- molybdenum in No. 229, free-standing 1.64 nm diameter [111] nanowire, 37 atoms per repeat, 300 K, current along the wire: PBEsol on rescaled r2SCAN geometries (remark: not checked against measurements; the k-mesh may miscount a channel) ballistic conductance at E − E_F = -0.2 eV 33.7 G₀, ballistic conductance at E − E_F = -0.1 eV 36.3 G₀, ballistic conductance at E − E_F = +0.1 eV 37.2 G₀, ballistic conductance at E − E_F = +0.2 eV 41.9 G₀
- amorphous InGaZnO4, O atom (of a hydroxyl; neighbours Ga at 1.97 Å (which has 5 O), Ga at 2.09 Å (5 O), Zn at 2.35 Å (5 O); H at 0.971 Å; 0.97 Å from the defect) at interstitial H (charge -1; as a hydroxyl; nearest metals Ga at 2.5 Å, Ga at 2.5 Å, Ga at 2.8 Å, Ga at 2.9 Å and In at 3.0 Å): r²SCAN (remark: such values missed their lab check; a learned potential made the glass; metals trap two of the electrons, and in HSE06 such forms are almost never as stable as charge +1; includes a lasting rearrangement of the glass) electric quadrupole coupling constant C_Q of the O-17 nucleus -6.61 MHz, EFG asymmetry parameter η 0.25
- AsH2Cl → AsHCl + H (gas phase): PBE0-D3(BJ)//ωB97X-D3(BJ) (remark: not checked against measurements) dissociation energy at 0 K 2.84 eV
- isolated neutral Cu–W diatomic system, lowest electronic state found: scalar-relativistic r2SCAN energy of the next electron configuration found above the lowest at 0.35 Å separation 0.08 eV, energy of the next electron configuration found above the lowest at 0.4 Å separation 0.99 eV, energy of the next electron configuration found above the lowest at 0.45 Å separation 0.72 eV, energy of the next electron configuration found above the lowest at 0.7 Å separation 0.44 eV, energy of the next electron configuration found above the lowest at 0.8 Å separation 0.85 eV, energy of the next electron configuration found above the lowest at 0.9 Å separation 0.52 eV
- an O vacancy near the interface of SiO2 on Si(001), 0.0 Å into the Si from interface 1, total charge 0, reaction: Si-Si + H2 → Si-H + H-Si: HSE (remark: one path at one site in one model; the reactants have a lower arrangement; not checked against measurements) energy of the reaction-path starting point relative to the neutral site and H2 at infinite separation 0.86 eV
- VCl3 in R-3: rev-vdW-DF2 (remark: has imaginary modes; open d shells are described poorly without a U) top of the phonon spectrum, neglecting LO/TO splitting 331 cm^-1, E_ZPE 0.035 eV per atom, molar vibrational entropy at 298 K (per mole of formula units) 127.5 J/(mol K)
- (Zn, Mo) co-doped layered hexagonal AlN with 12.5% Zn and 4.17% Mo on the cation sites, layers held flat, stress-free, one quasi-random Al40Zn6Mo2N48 cell: HSE06 on r2SCAN+rVV10 geometries (remark: not checked against measurements) valence-band maximum relative to that of the wurtzite phase, aligned at the anions 0.70 eV, conduction-band offset relative to the wurtzite phase, aligned at the anions 0.00 eV
- ionizing collision of an electron with a free GeH2(NH2) molecule producing GeH(NH2) + H⁺ + 2e: ωB97M-V//ωB97X-D3(BJ) (remark: not checked against measurements) 0 K thermochemical threshold energy 15.09 eV
- bare Co(0001), ordered monolayer of the thiol C11H24S (R-SH → RS* + ½ H2, R = undecyl), 4.76 molecules per nm², 1 per cell: rev-vdW-DF2 (remark: not checked against measurements; uncertain by about 0.2 μB) Δμ_spin of the ferromagnetic slab (coated − uncoated) -0.7 μB per molecule
- gaseous AsOCl3, name: trichlorooxoarsenic: ωB97M-V//ωB97X-D3(BJ) proportion of O 2p character in the vertically ionised molecular orbital 81 %, proportion of Cl 3p character in the vertically ionised molecular orbital 15 %, √⟨r²⟩ of the orbital emptied upon vertical ionization 1.4 angstrom
- pristine CoSi2(111) terminated by a complete Si–Co–Si triple layer, O atom (in C4CoO4; bonded to C; O-C 1.18 Å) of reacted Co2(CO)8 (split into 2 × C4CoO4 (on Co and Si)), coverage 0.91 per nm²: RPBE ΔSCF on r2SCAN+rVV10 geometries (remark: its lab check passed, but had no case like this; other products may be lower) binding energy of the O 1s photoemission line (zero at the Fermi level, calibrated using one measured line) 531.00 eV
- bimolecular gas-phase exchange Hf(CH3O)4 + Si2H6 → HfH(CH3O)3 + CH3OSiH2SiH3: ωB97M-V//ωB97X-D3(BJ) (remark: not checked against measurements; the saddle lies below the separated products) ΔH‡ (298 K, singlet path, vs. separated reactants) 32.2 kJ/mol
- amorphous In-Ga-Zn oxide (In:Ga:Zn = 1:2:1), O atom (bonded to 2 In and 2 Ga; 2.18 Å from the defect) at an O vacancy (charge +2; the missing O was bonded to 1 In and 2 Ga; nearest metals Ga at 2.1 Å, In at 2.4 Å, Ga at 2.5 Å, Ga at 3.2 Å and Ga at 3.4 Å): HSE06 on r2SCAN geometries (remark: such values missed their lab check; a learned potential made the glass) electric quadrupole coupling constant C_Q of the O-17 nucleus 3.01 MHz
- bare molybdenum(110) versus amorphous HfO2, OH coverage 6.7 nm⁻², initial uptake of tetrakis(dimethylamido)hafnium after the inhibitor butanal (100 Pa; a layer with a one-molecule gap in each cell wherever it stays), precursor at 10 Pa: transition-state theory on r2SCAN+rVV10 (no better than guessing on published processes) (remark: this method missed its lab check on sticking probabilities; first steps on ideal surfaces, not a film's selectivity; one patch of a glass that a learned potential made; this approach missed its lab check on selectivity; uptake on HfO2 is rough; uptake on Mo(110) may be too high) log10 of the relative uptake rate on Mo(110) versus HfO2 at 150 °C -25.6, log10 of the relative uptake rate on Mo(110) versus HfO2 at 250 °C -22.6, log10 of the relative uptake rate on Mo(110) versus HfO2 at 350 °C -20.6
- perovskite CaZrO3, (001) film at -1% biaxial strain, space group P21/m: r2SCAN+rVV10 (remark: not checked against measurements) strain energy with respect to the stress-free structure 13.1 meV per formula unit, mean of the two in-plane principal stresses (tension taken as positive) -3.3 GPa
- NiAl in Pm-3m, free-standing 0.47 nm diameter [110] nanowire, 6 atoms per repeat, as Al3Ni3, 300 K, current along the wire: PBEsol on rescaled r2SCAN geometries (remark: not checked against measurements; functionals differ widely on its moments; its moments gain little, and may vanish with more k-points) ballistic conductance at E − E_F = -0.2 eV 2.87 G₀, ballistic conductance at E − E_F = -0.1 eV 2.44 G₀, ballistic conductance at E − E_F = +0.1 eV 4.32 G₀, ballistic conductance at E − E_F = +0.2 eV 3.66 G₀
- gas-phase reaction Ru(CO)4(PEt3) → Ru(CO)4 + PEt3: a collision-limit estimate on r2SCAN-D4//PBE0-D3(BJ) (remark: not checked against measurements) upper limit of log10 k∞ (k∞ in s⁻¹) at 200 °C -3.0, upper limit of log10 k∞ (k∞ in s⁻¹) at 300 °C 1.0, upper limit of log10 k∞ (k∞ in s⁻¹) at 400 °C 3.8
- nitrided SiO2/4H-SiC (polar faces), interstitial H (charge +1; 4.5 Å into the 4H-SiC from the interface at the Si face (0001) of 4H-SiC; nearest its centre are H at 0.0 Å, C at 1.1 Å and Si at 1.8 Å) in a stack: PBEsol on HSE06 geometries (remark: atoms' shifts narrowly missed their lab check; one small model of the interface) change in initial-state C 1s binding energy caused by the defect at one atom 3.3 Å from its centre 0.43 eV, change in initial-state C 1s binding energy caused by the defect at one atom 3.4 Å from its centre 0.41 eV, change in initial-state Si 2p binding energy caused by the defect at one atom 3.4 Å from its centre 0.39 eV
- ionizing collision of an electron with a free AsClBr2 molecule producing AsClBr + Br⁺ + 2e: CCSD(T)//ωB97X-D3(BJ) (remark: not checked against measurements) 0 K thermochemical threshold energy 14.18 eV
- (101) tantalum trialuminide surface in No. 139, outer planes as cut: Al/Ta/Al/Al at depths of 0.0/0.9/1.8/2.6 Å, axes: 3.8 × 3.8 × 8.6 Å: r2SCAN+rVV10//rev-vdW-DF2 (remark: not checked against measurements) E_vac − E_F 4.57 eV [experimental value: Al3Ta (phase not stated): work function 3 eV (1500 K, approximate)]
- RhH(CO)2···AlH2Cl product complex formed by gas-phase ligand exchange between RhCl(CO)2 and AlH3, singlet: ωB97X-D3(BJ) Rh-Cl bond length (bond that breaks during the reaction) 3.93 angstrom, Mayer bond order of the reaction's scissile Rh–Cl bond 0.00, Al-H bond length (bond that breaks during the reaction) 1.79 angstrom, Mayer bond order of the reaction's scissile Al–H bond 0.45, Rh–H distance (bond formed in the reaction) 1.69 angstrom, Mayer bond order (MBO) of the Rh–H bond created during the reaction 0.46
- gas-phase dissociative ionization e⁻ + HfCp(NMe2) → HfCp⁺ + NMe2 + 2 e⁻: B2GP-PLYP-D3(BJ)//ωB97X-D3(BJ) (remark: not checked against measurements; a ground state's spin is unsure) 0 K thermochemical threshold energy 9.90 eV
- the gas-phase abstraction MoF5 + H → MoF4 + HF: PW6B95-D3(BJ)//ωB97X-D3(BJ) (remark: the same calculation in ωB97M-V missed its lab check on transition metals' reaction enthalpies) enthalpy change of the reaction at 298 K -176.1 kJ/mol
- otherwise clean Si(001)-2×1 with one Ge atom in the nearest like top site not bonded to the site, reaction H* + H* → H2(g) (recombinative desorption) at the two atoms of one dimer (Si-H and Si-H), 2.36 nm² cell: transition-state theory on r2SCAN+rVV10 (remark: this method missed its lab check on barriers) log10(k/s⁻¹) at 400 °C -4.4, log10(k/s⁻¹) at 600 °C -0.3, log10(k/s⁻¹) at 800 °C 2.3, log10(k/s⁻¹) at 1000 °C 4.1
- SnF4(001), 1.65 nm² cell: r2SCAN+rVV10 highest occupied energy level of the slab with respect to vacuum -11.32 eV, E_LUMO − E_vac of the slab -6.85 eV
- CHCC(C)CC* → CCCC* + CHC* on Ru(10-11): harmonic transition-state theory on RPBE//rev-vdW-DF2 log10 k_fwd (s⁻¹) at 200 °C 2.6, log10 k_fwd (s⁻¹) at 300 °C 4.5, log10 k_fwd (s⁻¹) at 400 °C 5.8, base-10 logarithm of the per-site reverse rate constant in s⁻¹ at 300 °C and unit coverages 0.4
- wurtzite AlN with Mg on 25% of the cation sites and Zr on 25% of the cation sites, stress-free, one quasi-random Al24Mg12Zr12N48 cell: r²SCAN (remark: the same calculation in HSE06 missed its lab check) computed energy band gap (counting any defect levels) 2.15 eV
- the aqueous equilibrium [WO2F3(H2O)]⁻ ⇌ [WO2F3(OH)]²⁻ + H⁺: LC-ωPBE-D3(BJ)/SMD//B3LYP-D4 with no outer waters and a literature proton hydration energy (remark: the same calculation in ωB97M-V/SMD missed its lab check; the method's mean absolute error on like measurements is 4.1 log units) pK_a at 25 °C 8.7
- the gas-phase ion-pair formation e⁻ + BOCl → BO⁺ + Cl⁻ + e⁻: B2GP-PLYP-D3(BJ)//ωB97X-D3(BJ) (remark: not checked against measurements) 0 K thermochemical threshold energy 14.64 eV
- Si-O bond-breaking reaction between H2O and Si(OCH2CH3)3-OCH2CH3 in liquid water, 3 further explicit waters, in pure water, associative path: PBE0-D3(BJ)/SMD//B3LYP-D4 (remark: this method missed its lab check; the change with temperature is unreliable) log₁₀(k_TST/s⁻¹) per bond (pure H₂O, 80 °C) -3.4, log₁₀(k_TST/s⁻¹) per bond (pure H₂O, 160 °C) -2.3
- adsorbate-free Ir(111), C atom (in C14H17Ru; bonded to 3 H and C; 4.9 Å above the adsorbate-free surface's top heavy atom) of reacted Ru(EtCp)2 (split into C14H17Ru (on Ir) and H (on Ir)), coverage 0.98 per nm²: r2SCAN on r2SCAN+rVV10 geometries (remark: other products may be lower) atoms-in-molecules (AIM) charge on C in the ground state 0.00 e
- adsorbate-free monoclinic ZrO2(-111) surface, ordered monolayer of the thiol C12H10S (R-SH → RS* + H*, R = biphenyl-4-yl, H* on a surface anion): optB88-vdW on rev-vdW-DF2 geometries (remark: this kind of calculation missed its lab check; at one density or more, protons moved, so the layer isn't quite the equation's product) packing density with the lower energy per molecule (2.25 vs. 4.51) 2.25 molecules/nm²